## CaSb2O4 (I4/mmm), species: O2, start: crystal
r²SCAN+rVV10 results
maximum mass loss as O2: 18.4 %